{"formula": "triclinic Ni2Cu3FePd", "sg": "P1", "xc": "BEEF-vdW", "remark": "doubtful: it includes the strain energy of another functional's geometry", "formation enthalpy [eV atom⁻¹]": 0.03}
{"formula": "tetragonal PbCa", "sg": "P4/mmm", "xc": "GGA-PBEsol", "formation enthalpy [eV atom⁻¹]": -0.57, "lab value": "formation enthalpy -28.6 kcal/mol (298 K)"}
{"formula": "monoclinic AlMg2NaSeS3", "sg": "Cm", "xc": "SCAN+rVV10", "formation enthalpy [eV atom⁻¹]": -1.50}
{"formula": "cubic Sn3ZnTi12", "sg": "Im-3m", "xc": "HSE", "remark": "doubtful: it includes the strain energy of another functional's geometry", "formation enthalpy [eV atom⁻¹]": -0.21}
{"formula": "orthorhombic NiVNb2", "sg": "Ama2", "xc": "SevenNet-0 (machine-learned potential)", "formation enthalpy [eV atom⁻¹]": -0.04}
{"formula": "tetragonal Ga3IrLa", "sg": "I4mm", "xc": "BLYP", "remark": "doubtful: it includes the strain energy of another functional's geometry", "formation enthalpy [eV atom⁻¹]": -0.60}
{"formula": "orthorhombic CaSrGeS4", "sg": "Fdd2", "xc": "PET-OMat-S (machine-learned potential)", "formation enthalpy [eV atom⁻¹]": -1.38}
{"formula": "monoclinic AgCu3Pt6Ti2", "sg": "Cm", "xc": "HSE", "formation enthalpy [eV atom⁻¹]": -0.61}
{"formula": "Mo2Sn2SeS7", "sg": "Pm", "xc": "r2SCAN+rVV10", "formation enthalpy [eV atom⁻¹]": -0.44}
{"formula": "Gd2S3", "sg": "Pnma", "xc": "r²SCAN", "remark": "doubtful: it includes the strain energy of another functional's geometry", "formation enthalpy [eV atom⁻¹]": -2.34}
{"formula": "triclinic ordered Ta0.75Nb0.25P2", "sg": "P1", "xc": "GGA-PBEsol", "formation enthalpy [eV atom⁻¹]": -0.78}
{"formula": "Ni3AgCu4", "sg": "Pmm2", "xc": "GGA-PBEsol", "formation enthalpy [eV atom⁻¹]": 0.09}
{"formula": "rhombohedral ReBaF6", "sg": "R-3m", "xc": "SevenNet-0 (machine-learned potential)", "formation enthalpy [eV atom⁻¹]": -2.73}
{"formula": "Cu3AgTiTe4", "sg": "I222", "xc": "HSE", "formation enthalpy [eV atom⁻¹]": -0.43}
{"formula": "LaRh3In4", "sg": "Im-3m", "xc": "LAK", "formation enthalpy [eV atom⁻¹]": -0.03}
{"formula": "tetragonal Al4NiPtIr2", "sg": "P4mm", "xc": "r2SCAN+rVV10", "formation enthalpy [eV atom⁻¹]": -0.91}